First-principles data

Q: What does HISS give for a Si dangling bond (backed by two Si and one O) near the interface of Al2O3 on Si(001) (0.6 Å into the Si from interface 2, the lower (001) face of Si against Al2O3, total charge 0, reaction: Si-F + H2O → Si-OH + HF) (remark: one path at one site in one model; an end point may not be fully relaxed; not checked against measurements)?
A: The IS energy vs. isolated neutral passivated site + H₂O(g) is -0.80 eV and the transition-state energy relative to the isolated neutral passivated site and gas-phase H₂O is 1.26 eV.

Task: estimate the r2SCAN+rVV10 result for a Si dangling bond back-bonded to three C atoms near the interface of SiO₂ on the polar (0001) and (000-1) faces of 4H-SiC (0.8 Å into the 4H-SiC from interface 1, the Si face, (0001), of 4H-SiC against SiO2, total charge 0, reaction: Si-F + H2O → Si-OH + HF) (remark: one path at one site in one model; not checked against measurements).
Answer: IS energy vs. isolated neutral passivated site + H₂O(g) -0.55 eV, transition-state energy relative to the isolated neutral passivated site and gas-phase H₂O 2.06 eV and EFS relative to isolated neutral passivated site + H₂O(g) -0.12 eV

Task: estimate the r2SCAN meta-GGA result for a Si dangling bond (backed by two Si and one O) near the interface of HfO2 on Si(001) (0.4 Å into the Si from interface 1, the upper (001) face of Si against HfO2, total charge 0, reaction: Si-F + H2O → Si-OH + HF) (remark: one path at one site in one model; an end point may not be fully relaxed; not checked against measurements).
Answer: IS energy vs. isolated neutral passivated site + H₂O(g) -0.07 eV and EFS relative to isolated neutral passivated site + H₂O(g) 0.60 eV